formula; case; functional; remark; binding energy of the Ru 3d5/2 photoemission line (zero at the Fermi level, calibrated using one measured line) [eV]; ruthenium 3d5/2 core-electron binding energy shift (ΔCEBE) from the same level in the substrate [eV]; initial-state term of ΔEB(Ru 3d5/2) relative to the substrate line [eV]; core-hole screening contribution to the Ru 3d5/2 BE shift relative to the substrate signal [eV]
pristine ruthenium (0001) substrate; "surface Ru atom (bonded to 9 Ru, and to 2 C of the adsorbate; 0.2 Å above the adsorbate-free surface's top heavy atom) beside intact adsorbed tricarbonyl(1,3-cyclohexadiene)ruthenium, coverage 0.99 per nm²"; r2SCAN ΔSCF on r2SCAN+rVV10 geometries; "its lab check passed, but had no case like this; at best metastable, as a reacted form is lower"; 279.75; -0.24; -0.22; -0.02